DFT results

- (100) orthorhombic AsBaCaCdP surface (Cmc21, orthorhombic), 8.7 Å film: HSE12s electron affinity 2.70 eV
- trigonal AgCuF8Ti (P3m1, trigonal): DFT-PBEsol net moment 0.01 μB/atom
- orthorhombic CGe7 (Pmm2, orthorhombic), P on the Ge site (PGe) (site 2 of 5), 3.57% P: DFT-HSE06 density of states within about 0.4 eV of the Fermi level 0.084 states/eV per atom
- Ir3Co (Pmmm), Ru substituting for Co, 25% Ru: DFT (LDA) density of states within about 0.4 eV of the Fermi level 1.110 states/eV per atom, spin polarisation near the Fermi level -2.49 %, net spin moment of the cell 1.742 μB, largest spin moment on one atom 0.902 μB
- trigonal NbS10Sn3Ti (P3m1, trigonal), neutral S vacancy defect (VS) (site 7 of 10), 45-atom cell, from the pure elements: DFT (LDA) (remark: doubtful: it includes the strain energy of another functional's geometry) defect formation energy 2.01 eV
- monoclinic Hf10PtSb5 (C2, monoclinic), neutral Hf vacancy defect (VHf) (6-fold site), 32-atom cell: r2SCAN+SOC density of states within about 0.4 eV of the Fermi level 0.650 states/eV per atom
- monoclinic K2S5Sn2 (C2/c, monoclinic), Se on the S site (SeS) (site 1 of 3), 1 in 20: r2SCAN+rVV10 calculated widest gap near the Fermi level 1.826 eV, calculated gap between filled and empty levels 1.826 eV; vs experiment: undoped K2S5Sn2 (monoclinic, C2/c): band gap 2.36 eV
- rhombohedral CaCuF6 (R-3, rhombohedral), neutral Ca vacancy defect (VCa), 32-atom cell: DFT-r2SCAN mean outward shift of the defect site's first shell of neighbours 0.079 Å, largest shift of a host atom 0.135 Å
- monoclinic ordered Ge1.5Si1.5C2 (C2, monoclinic): DFT (LDA) density of states within about 0.4 eV of the Fermi level 0.129 states/eV per atom
- (110) cubic AuW surface (Pm-3m, cubic), 4.5 Å film: optB88-vdW work function 5.02 eV
- monoclinic Al2In2N3P (Pm, monoclinic), neutral In vacancy defect (VIn) (next to 2 N and 2 P), under -2.4% of biaxial strain in the (001) plane (on the ordered crystal's own axes), 32-atom cell: r2SCAN0 (remark: doubtful) calculated widest gap near the Fermi level 2.121 eV
- CsVSe2 (C2/c): DFT (LDA) net moment 0.17 μB/atom
- orthorhombic S2Se6TaW3 (Pmm2, orthorhombic), Te on the Se site (TeSe) (site 1 of 3), 1 in 12: GFN1-xTB (tight binding) density of states within about 0.4 eV of the Fermi level 0.326 states/eV per atom
- CsBi2F7 (Cmmm): OFR2 mean electron mass 0.58 m_e
- (11-20) hexagonal CuSnZr surface (P63mc, hexagonal), 6.6 Å film: DFT-r2SCAN surface energy 1.54 J/m2
- tetragonal Ag8Sc (I4/mmm, tetragonal): PET-OMat-S (machine-learned potential) elastic constant C44 35.33 GPa, Poisson's ratio (Hill average) 0.389, longitudinal speed of sound in a polycrystal 3.538 km/s, transverse speed of sound in a polycrystal 1.509 km/s, elastic Debye temperature 193.0 K
- (010) monoclinic BiGaIn2S6 surface (P21/m, monoclinic), 7.6 Å film: DFT-PBEsol electron affinity 4.33 eV
- (100) monoclinic Ni2Pt surface (C2/m, monoclinic), 7.7 Å film: N12 density of states within about 0.2 eV of the Fermi level 1.576 states/eV per atom, spin polarisation near the Fermi level -69.24 %, largest spin moment on one atom 0.775 μB
- Cu3AgZn2Ge2Se8 (C2): optPBE-vdW (remark: doubtful: it includes the strain energy of another functional's geometry) energy of mixing from Ag2ZnGeSe4 and Cu2ZnGeSe4 in the I-42m structure 5.884 meV/atom
- Pt2ZnSi2 (C2/m), Ge substituting for Si, 12.5% Ge: DFT-r2SCAN density of states within about 0.4 eV of the Fermi level 0.259 states/eV per atom
- monoclinic As2BaP (C2/m, monoclinic): DFT-PBEsol volume 25.9 Å³/atom
- rhombohedral KO8P2Sb (R-3, rhombohedral), N on the O site (NO) (4-fold site), 1 in 32: DFT-HSE06 (remark: doubtful: it includes the strain energy of another functional's geometry) substitution energy 5.68 eV
- rocksalt zirconium nitride (Fm-3m, cubic), C on the N site (CN), 1 in 16: DFT-PBEsol density of states within about 0.4 eV of the Fermi level 0.311 states/eV per atom
- (110) cubic BaMg3 surface (Fm-3m, cubic), 5.5 Å film: r2SCAN+SOC work function 2.48 eV
- Y5Ir4Ni (P4/mmm): r2SCAN+rVV10 density of states within about 0.2 eV of the Fermi level 0.494 states/eV per atom
- (10-10) rhombohedral CoCuSn6 surface (R-3, rhombohedral), 5.3 Å film: DFT-HSE06 density of states within about 0.2 eV of the Fermi level 0.421 states/eV per atom
- CaScCuS3 (Cmcm), Sb substituting for S (5-fold site), 1 in 18: DFT-PBEsol calculated widest gap near the Fermi level 0.367 eV, calculated gap between filled and empty levels 0.000 eV
- hexagonal Ge3OZr5 (P63/mcm, hexagonal), neutral Zr vacancy defect (VZr) (8-fold site), 36-atom cell: DFT-r2SCAN mean outward shift of the defect site's first shell of neighbours -0.088 Å, largest shift of a host atom 0.173 Å
- (101) tetragonal Fe2RuZr3 surface (P4/mmm, tetragonal), 9.0 Å film: DFT-r2SCAN (remark: doubtful) surface energy 2.22 J/m2
- CaAlAsO (P63mc): DFT-r2SCAN calculated smallest direct gap 2.963 eV
- tetragonal AlCr5 (P4/mmm, tetragonal): DFT-PBEsol (remark: doubtful; without LO-TO splitting) top optical phonon 362 cm-1
- Co2PtCu2 (Immm), (110) surface, 4.2 Å film: PBEsol+DMFT largest lasting moment of a d shell in the paramagnet 1.463 μB, largest instantaneous moment of a d shell 1.822 μB, mass enhancement of the quasiparticles 3.966